Within CCSD(T)//ωB97X-D3(BJ), the ligand-exchange pathway from MoO2(C2H5)Cl + Zn(C2H5)2 to MoO2(C2H5)2 + Zn(C2H5)Cl in the gas phase (remark: not checked against measurements) is found to have a ΔH_r(T = 298 K) of -21.2 kJ mol⁻¹.
the HF-mediated cleavage, with HCl, of the Si–O bond in the SiO_xN_y cluster Si(NH2)(OH)2–OSiH3 in aqueous solution (1 M pre-complexed etchant, +3 explicit H2O, associative route, alternative to the lowest route found) was studied in PBE0-D3(BJ)/SMD//B3LYP-D4 (remark: this method missed its lab check; rough, as a constrained structure stands in for a saddle), where its ΔG‡(25 °C, largest rise from reactants or any earlier minimum) equals 41.6 kJ mol⁻¹.
near-interface Si dangling bond (back-bonds: 2 Si, 1 O) + S, HfO2/SiO2/Si(001) (d = 0.5 Å into Si, interface 4: lower Si(001)/SiO2) was studied in HSE06 hybrid DFT (remark: one site in one model; the site was built around H, so may be tight; a lower structure may be missing; its depth differs with its charge; not checked against measurements), where its passivation reaction energy (negative if exothermic) exchanging atoms with orthorhombic S8 (Fermi level at mid-gap of Si) equals -1.27 eV and its H2S-based passivation reaction energy with H2 by-product (negative if exothermic), Fermi energy at mid-gap of silicon equals -0.84 eV.
Within r2SCAN meta-GGA, a single interstitial Sb atom in a-TaC (optimized from starting points in the largest free-volume pockets, avg. over sites) (remark: a learned potential made the glass) is found to have a Sb Bader charge in the transition state for the lowest-barrier migration hop of -0.05 e, a V_B(Sb) at the TS of the lowest-E_a hop of 22.6 Å^3, a magnetic moment of Sb at the saddle point of the lowest-barrier hop of 0 Bohr magnetons and a nearest-neighbor distance of Sb at the saddle point of the lowest-barrier hop of 2.31 Å.